formula	symmetry	method	atomic volume [Å^3/atom]
trigonal Ru2Ir2Zn	P-3m1, no. 164	r²SCAN	13.8